Calculated properties

HfCo6Ge3Si3 (space group P-6m2, hexagonal), uniaxial ε_[11-20] = +1.5%, ε_⊥ = 0 by MACE-MPA-0 (machine-learned potential) => E_strain 2.731 meV atom⁻¹, uniaxial stress σ (positive in tension) 4.495 GPa
HfSeO, sheet, +0.5% biaxial strain in its plane by CHGNet 0.3.0+D3(BJ) (machine-learned potential) => E_strain 0.521 meV atom⁻¹, mean in-plane stress (σ_xx + σ_yy)/2 (negative in compression) 0.566 N/m